Simulation summary

A 2D slab of GeP (R-3m) (1 layer) was studied in r2SCAN meta-GGA, where its ionization potential (IP) equals 6.0 eV. NiO3Se(100) (Pnma) (5.8 Å film) was studied in HSE06 hybrid DFT (remark: not the ground state), where its ionization potential (IP) equals 7.7 eV.